{"formula": "amorphous Al2O3 film surface with an areal OH density of 7.2/nm²", "case": "reaction CHO2* + H* → H2 + CO2* at a full inhibitor layer of HCOOH (bound by HCOOH + OH* → CHO2* + H2O; 4.5 per nm²), in-plane cell area 1.11 nm²", "xc": "r2SCAN+rVV10", "remark": "this method missed its lab check on layers' densities and losses; one patch of a glass that a learned potential made; the initial surface has a lower form; the slab has a lower form", "activation energy [eV]": 1.93}
{"formula": "free pair of neutral rubidium and platinum atoms", "case": "putative electronic ground state", "xc": "scalar-relativistic r2SCAN", "HOMO eigenvalue at an interatomic distance of 0.35 Å [eV]": -3.34, "HOMO eigenvalue at an interatomic distance of 0.4 Å [eV]": -3.70, "HOMO eigenvalue at an interatomic distance of 0.45 Å [eV]": -2.46, "HOMO eigenvalue at an interatomic distance of 0.5 Å [eV]": -2.07, "HOMO eigenvalue at an interatomic distance of 0.6 Å [eV]": -2.64, "HOMO eigenvalue at an interatomic distance of 0.7 Å [eV]": -2.36}
{"formula": "bare C54-TiSi2(001)", "case": "inhibitor layer of bis(dimethylamino)dimethylsilane (bound by SiMe2(NMe2)2 → SiC4H12N* + C2H6N*), 1.57 nm² cell, 0.6 molecules per nm²", "xc": "r2SCAN+rVV10", "remark": "the slab has a lower form", "mean length of the Si-Si bonds to the surface [Å]": 2.36, "average N-Ti bond length to the surface [Å]": 2.28, "average total Bader charge of the largest chemisorbed fragment of a molecule [e]": -0.20, "dipole moment change per cell with respect to the uninhibited surface (positive end outward = positive) [e Å]": 0.49}
{"formula": "3C-silicon carbide", "sg": "F-43m, no. 216", "case": "silicon-site zinc, charge-neutral, N↑ − N↓ = 2", "xc": "r2SCAN + T-matrix", "remark": "not checked against measurements; leaves out scattering by the defect's spin or reorientation; rough, as its spin state depends on the k-points", "resonance frequency for phonon scattering [THz]": 4.1}
{"formula": "the aqueous cleavage of the Zr-O bond of ZrF3-OZr(OH)3 (a cluster model of ZrO2) by H2O2 (keeping its O-O bond)", "case": "3 further explicit waters, etchant at 1 mol/L, a path on which the metal first binds the new group", "xc": "PBE0-D3(BJ)/SMD//B3LYP-D4", "remark": "this method missed its lab check; includes the metal's uptake of water; the metal may hold too few waters; forms with a further bridge, which can be much lower, were left out", "Gibbs free energy of the reactant complex relative to the separated reactants at 25 °C [kJ/mol]": -52.6, "Gibbs free energy of the first transition state (Zr-O bond formation) relative to the separated reactants at 25 °C [kJ/mol]": -20.3, "free-energy difference at 25 °C (first intermediate, with the bond intact and a non-water entering group attached to the metal, minus separated reactants) [kJ/mol]": -45.1, "free energy of the hydrogen-transfer transition state TS2 with respect to the isolated reactants at 25 °C [kJ/mol]": -45.1, "G_rel of intermediate 2 after coordination of a new non-water ligand to the metal and before bond cleavage (25 °C, reference: separated reactants) [kJ/mol]": -78.6, "free energy of intermediate 3 with respect to the isolated reactants at 25 °C (bond not yet cleaved, metal bearing a new group other than water) [kJ/mol]": -81.7}
{"formula": "gas-phase abstraction from In(CH3)3 by atomic chlorine to form In(CH2)(CH3)2 and HCl", "xc": "transition-state theory with Eckart tunneling on PW6B95-D3(BJ)//ωB97X-D3(BJ)", "remark": "overstated, as the saddle lies below the reactants; the pair may be trapped as a complex", "log10 of the bimolecular rate constant in cm³/(molecule·s) at 100 °C (high-pressure limit)": -9.4, "log10 of the bimolecular rate constant in cm³/(molecule·s) at 200 °C (high-pressure limit)": -9.5, "log10 of the bimolecular rate constant in cm³/(molecule·s) at 300 °C (high-pressure limit)": -9.7, "log10 of the bimolecular rate constant in cm³/(molecule·s) at 400 °C (high-pressure limit)": -9.9}
{"formula": "gaseous CuClBr⁻", "case": "singlet, anion of: bromochlorocopper", "xc": "ωB97X-D3(BJ)", "Cu partial atomic charge (Hirshfeld) [e]": 0.10, "Cl partial atomic charge (Hirshfeld) [e]": -0.55, "Br partial atomic charge (Hirshfeld) [e]": -0.55}
{"formula": "gas-phase reaction Hf(N(CH3)2)4 → HfH(N(CH3)2)3 + CH3NCH2", "xc": "r2SCAN-D4//PBE0-D3(BJ)", "remark": "the same calculation in ωB97M-V missed its lab check on main-group barriers; the saddle lies below the separated products", "ΔH‡_298 (single step) [kJ/mol]": 171.0}
{"formula": "an O vacancy near the interface of Al2O3 on Ga-terminated GaAs(001)", "case": "0.1 Å into the amorphous Al2O3 from interface 1, the upper cation-terminated (001) face of GaAs against Al2O3, total charge +1, reaction: H in the O vacancy → the vacancy + H on a nearby anion", "xc": "r2SCAN + harmonic transition-state theory", "remark": "one path at one site in one model; the products have a lower arrangement; only H's modes are counted; no tunnelling; not checked against measurements", "kinetic isotope effect on the reverse rate constant, kH/kD, at 125 °C": 4.6, "kinetic isotope effect on the reverse rate constant, kH/kD, at 400 °C": 2.6}
{"formula": "amorphous In-Ga-Zn oxide (In:Ga:Zn = 1:4:1)", "case": "Ga atom (bonded to 5 O at 1.83 to 2.15 Å), defect-free, quenched sample 2", "xc": "r2SCAN with semicore states", "remark": "such values missed their lab check; a learned potential made the glass", "⁷¹Ga QCC (C_Q) [MHz]": 19.6}
{"formula": "S at the coincidence boundary between Cu (111) and 3C-SiC (-1-1-1) terminated by C", "case": "most compressed Cu site, solute density 1/0.72 nm⁻², coincidence cell 13:9, twist 13.9°, ε(SiC) = -1.4%, -1.4%", "xc": "DFT (r2SCAN)", "remark": "not checked against measurements; an idealized interface, with no sites tried inside the SiC", "segregation energy from substitutional solution in bulk copper (negative when the solute is bound) [eV]": -1.04}
{"formula": "migration of the cyclic ligand from Rh(cyclo[CCHCHCHCH])* onto the Al/Rh-terminated RhAl(110) surface, leaving a bare Rh adatom", "xc": "r2SCAN+rVV10//rev-vdW-DF2", "remark": "this method puts whole depositions too far uphill", "ΔE_rxn (species adsorbed separately) [eV]": 0.71}
{"formula": "bcc Mo(110) under a thin melt-quenched Ta layer", "case": "28 atoms/nm² layer, averaged over 2 samples, 112 Å² surface cell", "xc": "DFT (r2SCAN)", "remark": "not checked against measurements; a learned potential made the layer; so thin a layer can crystallize, which makes the result depend on the cell; the samples are probably one ordered structure", "fraction of reflected electrons with conserved in-plane wavevector": 1, "fraction of electrons undergoing interband reflection": 0.05}
{"formula": "Mo–I bond cleavage in adsorbed MoI on Mo(110), leaving Mo* and I*", "xc": "r2SCAN+rVV10//rev-vdW-DF2", "remark": "this method puts whole depositions too far uphill", "ΔE_rxn (species adsorbed separately) [eV]": -0.11}
{"formula": "Ru(0001) (clean surface)", "case": "reaction [CHO2]* + HfCp(NMe2)3 → NMe2* + [CHO2]Hf(C5H5)(NMe2)2* (HfCp(NMe2)3 = (cyclopentadienyl)tris(dimethylamido)hafnium) at a full inhibitor layer of HCOOH (bound by HCOOH → CHO2* + ½ H2; 7.6 per nm²), less one molecule per cell,, in-plane cell area 1.57 nm²", "xc": "r2SCAN+rVV10", "Bader net atomic charge of the reacting Ru at the saddle point [e]": 0.07, "Bader net atomic charge of the reacting O at the saddle point [e]": -1.28, "Bader net atomic charge of the reacting Hf at the saddle point [e]": 2.49, "Bader net atomic charge of the reacting N at the saddle point [e]": -1.13}
{"formula": "perovskite SrTiO3 with 4 Ca for Sr in 8 formula units", "case": "one quasi-random cell, (001) film at +1% biaxial strain, space group Pm", "xc": "r2SCAN+rVV10", "remark": "not checked against measurements; for one orientation of the dopants", "O contribution to the valence band maximum": 0.98, "Ti-projected weight of the conduction band edge": 0.92}
{"formula": "reaction IrCp(CO)2* → Ir(CO)2* + (Cp)* on Ir(211)", "xc": "rev-vdW-DF2", "remark": "the barrier may be too low, as DFT didn't follow the whole path; it probably has a faster way to split; an earlier saddle may be higher", "d(Ir–C) at the transition state for the bond being cleaved [Å]": 3.38, "ν_imag of the transition state (magnitude, slab frozen) [cm-1]": 63, "net charge on the adsorbate at the saddle point (Bader partitioning) [e]": -0.37}
{"formula": "free pair of neutral fluorine and yttrium atoms", "case": "lowest state found, referenced to the free atoms", "xc": "scalar-relativistic Hartree-Fock", "remark": "not checked against measurements", "V(r = 1 Å) [eV]": 49.44, "V(r = 1.1 Å) [eV]": 29.48, "V(r = 1.2 Å) [eV]": 16.91, "V(r = 1.3 Å) [eV]": 8.648, "V(r = 1.4 Å) [eV]": 3.122, "V(r = 1.5 Å) [eV]": -0.516}
{"formula": "monoclinic HfO2", "sg": "P21/c", "case": "F on O's site next to interstitial H, on the O site with 3 Hf neighbours at a mean 2.08 Å, net spin 1 μB at charge +1 and 0 μB at charge 0, in a metastable form at charge 0", "xc": "HISS + one-dimensional multiphonon theory with HSE06 coupling", "remark": "one charge is never the lowest (negative U); a lower electronic state was found; near or past the s-wave limit, so it only shows fast capture; such values missed their lab check badly, and real capture can be far faster", "direct multiphonon electron capture cross-section at 300 K, charge state +1 [cm²]": 2.9e-13}
{"formula": "polar orthorhombic HfO2 doped with 6.25% Sc (cation-site basis) with both compensating (1.56%) and uncompensated (3.12%) vacancies on the O sites", "case": "fully relaxed Hf30Sc2O61 supercell, one special quasi-random structure", "xc": "r2SCAN+rVV10", "volume per cation [Å³]": 32.99, "average polar distortion amplitude per anion, measured from the fluorite positions [Å]": 0.279}
{"formula": "a 5-atom Rh cluster on W(110)", "case": "unreacted with the surface", "xc": "r2SCAN+rVV10", "remark": "this method missed its lab check", "energy of the heaped or upright form less the flat-lying form [eV]": 3.39}
{"formula": "aqueous cleavage of the Si-O bond of Si(OH)2F-OSi(OH)3 (a cluster model of SiO2) by water (helped by acetic acid)", "case": "1 M etchant, 3 more waters treated explicitly, associative channel, distinct from the lowest-lying path found", "xc": "r2SCAN-D4/SMD//B3LYP-D4", "remark": "this method missed its lab check", "free energy of activation ΔG_act (25 °C, max. rise from reactants or any prior minimum) [kJ/mol]": 62.9}
{"formula": "gas-phase ligand exchange Ir(EtCp)(chd) + Al(CH3)3 → Ir(CH3)(chd) + Al(EtCp)(CH3)2", "case": "chd: 1,3-cyclohexadiene", "xc": "PBE0-D3(BJ)//ωB97X-D3(BJ)", "remark": "not checked against measurements", "TS enthalpy at 298 K relative to separated reactants (singlet pathway, step 1 of 2) [kJ/mol]": 84.4}
{"formula": "diamond cubic silicon", "case": "beryllium at a substitutional site, charge -1, spin 1/2, about C3v symmetry, nucleus: Si with 4 Si at 2.36 to 2.37 Å, 3.93 Å from the atom with the most spin, mean of 3 alike", "xc": "r2SCAN on HSE06 geometries", "remark": "probably depends on the cell's size", "Voronoi atomic spin population ρ [electrons]": 0.025}
{"formula": "zinc-blende Si0.5Ge0.5", "case": "silicon-site silver, chemically ordered alloy, most stable configuration at every charge state", "xc": "hybrid DFT (HSE06)", "remark": "the spin is unsure; not checked against measurements", "lowest principal value of the defect elastic dipole, q = +1, Fermi energy at the valence-band maximum (expansion positive) [eV]": -0.9, "median eigenvalue of Pij for q = +1 and EF = Ev (positive = lattice expansion) [eV]": 6.9, "largest principal value of the elastic dipole tensor in charge state +1 with the Fermi level at the VBM (positive for lattice expansion) [eV]": 6.9}
{"formula": "β-Si3N4(0001) with 6.0 NH2 and 6.0 NH per nm²", "case": "Cl atom (in Cl2HSi; bonded to Si; one of 2 alike) of the adsorbed product of the step N-H* + SiHCl3 → N-SiHCl2* + HCl, coverage 0.67 per nm²", "xc": "r2SCAN ΔSCF on r2SCAN+rVV10 geometries", "remark": "its lab check passed, but had no case like this; the product may have lower forms", "Cl 2p3/2 core-electron binding energy (CEBE) from the adsorbate-free substrate's vacuum level on a scale anchored to one measured line [eV]": 204.24}
{"formula": "gas-phase dissociative electron attachment e⁻ + RhCp(cod) → Rh(cod)⁻ + Cp", "case": "cod: 1,5-cyclooctadiene", "xc": "PBE0-D3(BJ)//ωB97X-D3(BJ)", "remark": "not checked against measurements; a ground state's spin is unsure", "thermochemical onset at 0 K [eV]": 3.89}
{"formula": "glassy InGaZnO4", "case": "O atom (bonded to 1 In and 2 Ga; 3.85 Å from the defect) at interstitial H (charge -1; as a hydroxyl; nearest metals Ga at 2.7 Å, In at 2.8 Å, In at 2.8 Å, Zn at 2.9 Å and In at 2.9 Å)", "xc": "LAK on r2SCAN geometries", "remark": "such values missed their lab check; a learned potential made the glass; it may ionize in a larger cell; metals trap two of the electrons, and in HSE06 such forms are almost never as stable as charge +1", "¹⁷O C_Q [MHz]": 5.22}
{"formula": "gas-phase dissociation HfCl3(SMe) → HfCl2(SMe) + Cl", "xc": "ωB97M-V//ωB97X-D3(BJ)", "remark": "not checked against measurements", "BDE at 0 K [eV]": 5.33}
{"formula": "gaseous SiF4(PMe3)", "case": "name: tetrafluoro(trimethylphosphine)silicon", "xc": "binary-encounter-Bethe (BEB) theory on Hartree-Fock orbitals with an ωB97M-V threshold", "remark": "not checked against measurements", "⟨σ_ion v⟩ for Maxwellian electrons at kT_e = 2 eV [m³/s]": 1.5e-16, "⟨σ_ion v⟩ for Maxwellian electrons at kT_e = 3 eV [m³/s]": 1.5e-15, "⟨σ_ion v⟩ for Maxwellian electrons at kT_e = 5 eV [m³/s]": 1.2e-14, "⟨σ_ion v⟩ for Maxwellian electrons at kT_e = 10 eV [m³/s]": 8.3e-14}
{"formula": "Mo(NH)Cl3* → MoCl3* + NH* on the Mo/N-terminated β-Mo2N(001) surface", "xc": "RPBE//rev-vdW-DF2", "remark": "this method puts whole depositions too far uphill; the program warned about an electronic state", "ΔE_rxn (species adsorbed separately) [eV]": 0.49}
{"formula": "an isolated pair of neutral Xe and W atoms", "case": "lowest electronic state found, relative to the separate atoms", "xc": "scalar-relativistic LDA", "remark": "not checked against measurements; lacks spin-orbit coupling, which matters here", "V(r = 2 Å) [eV]": 4.968, "V(r = 2.2 Å) [eV]": 1.936, "V(r = 2.4 Å) [eV]": 0.761, "V(r = 2.6 Å) [eV]": 0.148, "V(r = 2.8 Å) [eV]": -0.120, "V(r = 3 Å) [eV]": -0.207}